HSE06 hybrid DFT gives an O vacancy defect in polar orthorhombic HfO2 (space group Pca21) (charge -1, spin 1/2, on the O site with 4 Hf at a mean 2.18 Å, about C1 symmetry, nucleus: Hf with 7 O at 2.03 to 2.26 Å, 5.86 Å from the atom with the most spin) (remark: hardly checked against measurements for such a metal; the electron may be partly the host's own; the orbital term is left out, and may be large; the isotropic part lacks core polarization) a principal ¹⁷⁷Hf hyperfine value (smallest in size) of 9.74 MHz, a principal ¹⁷⁷Hf hyperfine value (middle in size) of 9.94 MHz and a principal ¹⁷⁷Hf hyperfine value (largest in size) of 11.0 MHz.